When rhombohedral ZnPb3Te4 in No. 160 is calculated with PBEsol, the calculated smallest direct gap is 0.984 eV.

We ran PBEsol on rhombohedral NaGeAs in No. 160 and found that its lowest optical phonon frequency at Γ (imaginary shown as negative) is 100.4 cm^-1.

We ran rVV10 on monoclinic C2H3AgClN in No. 11 (external pressure of 6 GPa) and found that its mean atomic volume is 10.9 Å³/atom.

When orthorhombic Ga2Y2BN5 in No. 44 is calculated with TASK, the conduction-band effective mass is 0.27 m_0.

We ran HSE06 on rhombohedral La2SbSe in No. 166 and found that its DOS near E_F (about ±0.2 eV) is 0.355 states/eV per atom and its average electron speed at the Fermi level is 6.995 10⁵ m/s.

We ran TM on cubic MnS2 in No. 205 and found that its magnetic moment is 0.33 μB per atom.

We ran r2SCAN on Hf2SiAs3 in P-4m2 and found that its calculated band gap is 0.00 eV.

We ran MS1 on trigonal In2Ga3AlP6 in No. 156 and found that its mean atomic volume is 22.4 Å³/atom.